At the r2SCAN+rVV10 level, the (100) facet of ScAsS (Pnma) shows a specific surface energy of 0.77 J/m^2.

According to r2SCAN+rVV10, the (111) surface of In4Sb3P (P-43m) (remark: may be polar) has a specific surface energy of 0.71 J/m^2.